{"compound": "initially clean β-Si3N4(10-10) surface after adsorption of 2.3 HF molecules per nm²", "system": "lateral cell area of 1.32 nm²", "method": "r2SCAN+rVV10", "remark": "a rebuilt layer, which a real surface needn't reach; from a provisional projection", "average Si-N back-bond ICOHP before surface modification (bonds that stay intact, surface Si that receives 1 added F) [eV]": -9.75, "mean ICOHP of remaining silicon–nitrogen back bonds after the modification at surface Si attached to 1 added F [eV]": -8.34}